DFT results

At the DFT-PBEsol level, InLuNiZn in F-43m shows a second-order elastic constant C44 of 59.59 GPa, a VRH Poisson's ratio of 0.326, a longitudinal wave velocity of the polycrystalline aggregate of 3.932 km s⁻¹, a transverse acoustic velocity vT in polycrystalline form of 1.997 km s⁻¹ and an elastic-constant Debye temperature TD of 259.9 K. At the PET-OMat-S (machine-learned potential) level, FeMnNi in I4mm (remark: not the ground state) shows a second-order elastic constant C44 of 101.4 GPa. According to MACE-MPA-0 (machine-learned potential), Al2GaInO6 in R3 has a second-order elastic constant C44 of 85.74 GPa, a highest phonon frequency at q = 0 for the cell used in the calculation of 665.8 cm-1, a mixing energy relative to InAl3O6 and InGa3O6 in the R3 structure of 8.860 meV per atom, a VRH Poisson's ratio of 0.291, a longitudinal wave velocity of the polycrystalline aggregate of 7.628 km s⁻¹ and a transverse acoustic velocity vT in polycrystalline form of 4.140 km s⁻¹. At the EAM (force field) level, Pd2Pt3 in R-3m shows a second-order elastic constant C44 of 55.31 GPa. According to MACE-MPA-0+D3(BJ) (machine-learned potential), Hf4S16Ti3Zr in P-3m1 has a second-order elastic constant C44 of 8.12 GPa and a highest phonon frequency at q = 0 for the cell used in the calculation of 348.7 cm-1. At the MACE-MPA-0 (machine-learned potential) level, AlGaO6Y2 in R3 shows a second-order elastic constant C44 of 80.12 GPa, a highest phonon frequency at q = 0 for the cell used in the calculation of 703.4 cm-1, a VRH Poisson's ratio of 0.237, a longitudinal wave velocity of the polycrystalline aggregate of 6.337 km s⁻¹, a transverse acoustic velocity vT in polycrystalline form of 3.720 km s⁻¹ and an elastic-constant Debye temperature TD of 551.9 K. At the DFT-PBEsol level, Al2InO6Sc in R3 shows a second-order elastic constant C44 of 97.05 GPa, a highest phonon frequency at q = 0 for the cell used in the calculation of 684.2 cm-1, a mixing energy relative to ScIn3O6 and ScAl3O6 in the R3 structure of 8.852 meV per atom, a VRH Poisson's ratio of 0.269, a longitudinal wave velocity of the polycrystalline aggregate of 7.887 km s⁻¹ and a transverse acoustic velocity vT in polycrystalline form of 4.432 km s⁻¹. According to MACE-MPA-0 (machine-learned potential), Co6NiPtSi8 in R3 has a second-order elastic constant C44 of 90.74 GPa, a highest phonon frequency at q = 0 for the cell used in the calculation of 410.6 cm-1 and a mixing energy relative to Co3PtSi4 and Co3NiSi4 in the R3 structure of 4.123 meV per atom. At the MACE-MPA-0 (machine-learned potential) level, MgZnSiGeO6 in R3 shows a second-order elastic constant C44 of 54.53 GPa, a highest phonon frequency at q = 0 for the cell used in the calculation of 706.9 cm-1, a mixing energy relative to MgZnGe2O6 and MgZnSi2O6 in the R3 structure of 3.163 meV per atom, a VRH Poisson's ratio of 0.291, a longitudinal wave velocity of the polycrystalline aggregate of 7.599 km s⁻¹ and a transverse acoustic velocity vT in polycrystalline form of 4.128 km s⁻¹. At the MACE-MPA-0 (machine-learned potential) level, CdGeMgO6Sn in R3 shows a second-order elastic constant C44 of 79.10 GPa, a highest phonon frequency at q = 0 for the cell used in the calculation of 674.8 cm-1, a mixing energy relative to Cd2SnGeO6 and Mg2SnGeO6 in the R3 structure of 11.11 meV per atom, a VRH Poisson's ratio of 0.289, a longitudinal wave velocity of the polycrystalline aggregate of 6.702 km s⁻¹ and a transverse acoustic velocity vT in polycrystalline form of 3.653 km s⁻¹. At the PET-MAD-S 1.6 (machine-learned potential) level, In5P3AsSb in R3m shows a second-order elastic constant C44 of 23.30 GPa. According to PET-OMat-S (machine-learned potential), Al3CoIrNi in P4mm has a second-order elastic constant C44 of 121.7 GPa and a VRH Poisson's ratio of 0.281. At the PET-OMat-S (machine-learned potential) level, GaIn4P5 in R3m shows a second-order elastic constant C44 of 29.49 GPa, a VRH Poisson's ratio of 0.268, an empirically predicted hardness HV of 4.981 GPa, a longitudinal wave velocity of the polycrystalline aggregate of 4.822 km s⁻¹, a transverse acoustic velocity vT in polycrystalline form of 2.713 km s⁻¹ and an elastic-constant Debye temperature TD of 306.0 K. According to MEAM (force field), CoFe2Ni in I-4m2 has a second-order elastic constant C44 of 100.4 GPa and a VRH Poisson's ratio of 0.347. According to SevenNet-0 (machine-learned potential), Co2Rh in P-3m1 has a second-order elastic constant C44 of 58.18 GPa. According to PBE+D3(BJ), BrPPt in P3m1 has a second-order elastic constant C44 of 7.95 GPa and a VRH Poisson's ratio of 0.302. At the PET-OMat-S (machine-learned potential) level, AgCu2Ni in I-4m2 shows a second-order elastic constant C44 of 67.98 GPa and a VRH Poisson's ratio of 0.360. According to PET-OMAD-S (machine-learned potential), TaNb4N5 in P-6m2 has a second-order elastic constant C44 of 183.2 GPa and a VRH Poisson's ratio of 0.239. According to Stillinger-Weber (force field), Cd4Hg4S3Se4Te in R3m has a second-order elastic constant C44 of 23.35 GPa, a highest phonon frequency at q = 0 for the cell used in the calculation of 349.0 cm-1 and a mixing energy relative to CdHgSSe and CdHgTeSe in the R3m structure of 7.818 meV per atom. At the SevenNet-0+D3(BJ) (machine-learned potential) level, Cs2HF in R-3m shows a second-order elastic constant C44 of 9.77 GPa, a VRH Poisson's ratio of 0.205, a longitudinal wave velocity of the polycrystalline aggregate of 2.496 km s⁻¹, a transverse acoustic velocity vT in polycrystalline form of 1.521 km s⁻¹ and an elastic-constant Debye temperature TD of 160.0 K. At the PET-OMAD-S (machine-learned potential) level, Cd2MgS4Zn in P3m1 shows a second-order elastic constant C44 of 16.36 GPa, a VRH Poisson's ratio of 0.359, a longitudinal wave velocity of the polycrystalline aggregate of 4.651 km s⁻¹, a transverse acoustic velocity vT in polycrystalline form of 2.182 km s⁻¹ and an elastic-constant Debye temperature TD of 257.9 K. At the PET-MAD-S 1.6 (machine-learned potential) level, BrCu2P in R3m shows a second-order elastic constant C44 of 19.15 GPa, a VRH Poisson's ratio of 0.386, a longitudinal wave velocity of the polycrystalline aggregate of 3.953 km s⁻¹, a transverse acoustic velocity vT in polycrystalline form of 1.704 km s⁻¹ and an elastic-constant Debye temperature TD of 212.9 K. At the MACE-MPA-0 (machine-learned potential) level, AlGaIn2O6 in R3 shows a second-order elastic constant C44 of 72.90 GPa, a highest phonon frequency at q = 0 for the cell used in the calculation of 628.1 cm-1, a mixing energy relative to AlIn3O6 and AlGa3O6 in the R3 structure of 9.035 meV per atom, a VRH Poisson's ratio of 0.291, a longitudinal wave velocity of the polycrystalline aggregate of 6.582 km s⁻¹ and a transverse acoustic velocity vT in polycrystalline form of 3.571 km s⁻¹. At the PET-OMAD-S+D3(BJ) (machine-learned potential) level, As6In7Sb in I-4m2 shows a second-order elastic constant C44 of 32.97 GPa, a VRH Poisson's ratio of 0.316 and an empirically predicted hardness HV of 3.623 GPa. According to rigid-ion Morse (force field), CoNiZrTiO6 in R3 has a second-order elastic constant C44 of 49.98 GPa, a highest phonon frequency at q = 0 for the cell used in the calculation of 793.0 cm-1, a mixing energy relative to CoNiTi2O6 and CoNiZr2O6 in the R3 structure of 2.561 meV per atom, a VRH Poisson's ratio of 0.308, a longitudinal wave velocity of the polycrystalline aggregate of 6.842 km s⁻¹ and a transverse acoustic velocity vT in polycrystalline form of 3.606 km s⁻¹. According to PET-MAD-S 1.6 (machine-learned potential), AsCdIZn in R3m has a second-order elastic constant C44 of 7.85 GPa, a VRH Poisson's ratio of 0.315, a longitudinal wave velocity of the polycrystalline aggregate of 2.974 km s⁻¹, a transverse acoustic velocity vT in polycrystalline form of 1.547 km s⁻¹ and an elastic-constant Debye temperature TD of 164.3 K. According to MACE-MPA-0 (machine-learned potential), Cd2Se2Te3Zn3 in R3m has a second-order elastic constant C44 of 14.74 GPa. According to MACE-MPA-0 (machine-learned potential), InN5Sc4 in R-3m has a second-order elastic constant C44 of 110.0 GPa and a VRH Poisson's ratio of 0.218. According to DFT (LDA), ZnAl2Se4 (zinc aluminum selenide) in I-4 has a second-order elastic constant C44 of 40.24 GPa, a VRH Poisson's ratio of 0.249, a longitudinal wave velocity of the polycrystalline aggregate of 4.366 km s⁻¹, a transverse acoustic velocity vT in polycrystalline form of 2.524 km s⁻¹ and an elastic-constant Debye temperature TD of 293.8 K. According to SevenNet-0 (machine-learned potential), AlAu2Sn in P-6m2 (remark: doubtful: it relaxed to a cell whose proportions differ from the given one's by over 8%) has a second-order elastic constant C44 of 11.65 GPa. At the PET-OMAD-S (machine-learned potential) level, HfN2Zr in P4/mmm shows a second-order elastic constant C44 of 106.2 GPa, a VRH Poisson's ratio of 0.260, a longitudinal wave velocity of the polycrystalline aggregate of 6.483 km s⁻¹, a transverse acoustic velocity vT in polycrystalline form of 3.691 km s⁻¹ and an elastic-constant Debye temperature TD of 540.0 K. At the PET-OMat-S (machine-learned potential) level, Na2MgMn3O8 in R-3m shows a second-order elastic constant C44 of 35.46 GPa, a highest phonon frequency at q = 0 for the cell used in the calculation of 638.8 cm-1, a VRH Poisson's ratio of 0.312, a longitudinal wave velocity of the polycrystalline aggregate of 6.802 km s⁻¹, a transverse acoustic velocity vT in polycrystalline form of 3.558 km s⁻¹ and an elastic-constant Debye temperature TD of 526.4 K.